When orthorhombic GaTi₅ (Cmmm, No. 65) (uniaxially strained by +1% along [001]) is calculated with DFT (PBEsol), the volume is 16.1 Å³/atom.
When β-SrCN₂ ([11-20]–[0001] shear strain: +3.6%) is calculated with SCAN, the calculated band gap is 3.42 eV.
When rhombohedral YRb₃Br₆ (R-3, No. 148) is calculated with HSE06 hybrid DFT, the calculated smallest direct gap is 5.647 eV.
We ran GFN1-xTB (tight binding) on Ga4P3Sb (I-42m) and found that its volume is 23.8 Å³/atom.
When trigonal In₂BaH₂ (P-3m1, No. 164) is calculated with mBEEF, the volume is 21.9 Å³/atom.
When Cs2SeSO5 (P1) is calculated with DFT (PBEsol) (remark: doubtful), the lattice constant a is 5.285 Å.
We ran HSE06 hybrid DFT on tetragonal Rb₂GeCl₅Br (I4mm, No. 107) and found that its lattice constant a is 7.262 Å, its lattice constant c is 10.22 Å, its density is 3.085 g/cm³, its mean distance to the nearest neighbour is 2.616 Å and its mean distance from Rb to its 12 nearest neighbours is 3.633 Å.
We ran DFT (PBEsol) on orthorhombic Pb₅Si₂C (Cmm2, No. 35) and found that its density of states within about 0.2 eV of the Fermi level is 0.466 states/eV per atom.
When orthorhombic Hg₂Cs (Imma, No. 74) is calculated with HSEsol+SOC, the density of states within about 0.2 eV of the Fermi level is 0.571 states/eV per atom.
When La3Y2LuSe3S3 (Cm) is calculated with DFT (PBEsol), the bulk modulus is 88 GPa.
When tetragonal Zn₂SSe (I-42d, No. 122) (-0.5% (110) biaxial strain) is calculated with r²SCAN-L, the calculated smallest direct gap is 1.964 eV.
We ran MACE-MPA-0 (machine-learned potential) on tetragonal Ag₂BeGeO₄ (I-4, No. 82) and found that its shear modulus (Hill average) is 29.42 GPa, its Young's modulus (Hill average) is 80.73 GPa, its elastic constant C11 is 156.3 GPa, its elastic constant C12 is 92.89 GPa, its elastic constant C13 is 86.18 GPa and its elastic constant C33 is 118.8 GPa.
We ran HSE06 hybrid DFT on rhombohedral BiNa₂RbBr₆ (R3, No. 146) and found that its calculated band gap is 4.49 eV.
We ran HSE06 hybrid DFT on monoclinic Sn₂CdPbSe₄ (C2/m, No. 12) (+1.5% (010) biaxial strain) and found that its volume is 27.4 Å³/atom.
We ran HSE06 hybrid DFT on Na2Li2BaP2 (R-3m) and found that its elastic constant C13 is 16.49 GPa, its elastic constant C33 is 64.25 GPa, its elastic constant C44 is 25.31 GPa, its Poisson's ratio (Hill average) is 0.196, its longitudinal speed of sound in a polycrystal is 5.146 km/s and its transverse speed of sound in a polycrystal is 3.166 km/s.
When orthorhombic AlGa₂InAs₄ (Pmm2, No. 25) (+0.8% (100) biaxial strain) is calculated with SOGGA, the volume is 24.1 Å³/atom.
When orthorhombic AuPd₃ (Cmmm, No. 65) is calculated with DFT (PBEsol), the density of states within about 0.2 eV of the Fermi level is 1.457 states/eV per atom, the Drude plasma energy (mean over directions) is 6.334 eV and the resistivity times mean free path, ρλ (mean over directions) is 5.842 10⁻¹⁶ Ω m².
When NaLiGeF6 (P312) is calculated with r²SCAN+D3(BJ)-ATM, the mean electron effective mass is 0.70 m_e.
We ran HSEsol on orthorhombic InRh₅CoMo (Pmmm, No. 47) and found that its net magnetic moment is 0.16 μB/atom.
We ran r2SCAN meta-GGA on cubic InMo₃ (Pm-3n, No. 223) and found that its lowest optical phonon at the zone centre (negative if imaginary) is 96.97 cm⁻¹.
When GaHI (Immm) is calculated with DFT (PBEsol), the density is 3.826 g/cm³, the mean distance to the nearest neighbour is 2.236 Å, the lattice constant a is 4.498 Å, the lattice constant b is 4.590 Å, the lattice constant c is 16.62 Å and the mean distance from the Ga site to its 9 nearest neighbours is 3.295 Å.
When SrCd5 (P6/mmm) is calculated with optB86b-vdW, the formation energy is -0.21 eV/atom.
We ran DD-r²SCANH on tetragonal K₂TeCl₄I₂ (I4/m, No. 87) and found that its calculated smallest direct gap is 3.714 eV.
We ran r2SCAN meta-GGA on monoclinic HfSnK₂Te₂Se₂ (P2/m, No. 10) and found that its volume is 31.6 Å³/atom.